Simulation summary

Crystal	Case	Functional	Remark	Nuclear quadrupole coupling constant C_Q of ¹⁷O [MHz]
amorphous InGaZnO4 of low density (5.24 g/cm³)	O atom (bonded to 2 In, 1 Ga and 1 Zn; 3.88 Å from the defect) at interstitial H (charge +1; as a hydroxyl; nearest metals In at 2.4 Å, In at 2.6 Å, Ga at 2.9 Å, Ga at 3.0 Å and Zn at 3.2 Å)	LAK on r²SCAN geometries	such values missed their lab check; a learned potential made the glass	-1.97
amorphous In-Ga-Zn oxide (In:Ga:Zn = 5:1:6)	O atom (bonded to 3 In and 1 Zn at 2.07 to 2.22 Å), defect-free, quenched sample 3	HSE06 on r²SCAN geometries	such values missed their lab check; a learned potential made the glass	3.08